Calculated properties

Ga5AlN6 [P31m], (10-10) surface, 4.8 Å film / DFT-PBEsol / surface energy 1.98 J/m²
wurtzite CdTe(10-10) surface, 16.2 Å film / DFT-PBE / surface energy 0.18 J/m²
orthorhombic RuIrNiSi<sub>6</sub>(100) surface [Imm2], 7.8 Å film / DFT-PBE (remark: doubtful: it includes the strain energy of another functional's geometry) / surface energy 1.29 J/m²
cubic WGe(001) surface [P2<sub>1</sub>3], 10.0 Å film / PET-OMat-S (machine-learned potential) / surface energy 1.66 J/m²